We ran rev-vdW-DF2 on atomic Si adsorbed on Mo(110) precovered with 12.5 C per nm² (1.12 nm² cell) (remark: the surface itself rearranges; the layer rearranges into a lower form than its reference; the layer has a lower arrangement that the search missed; may include a further rebuilding of the surface) and found that its shortest Si–Mo bond length between adsorbate and surface is 2.43 Å.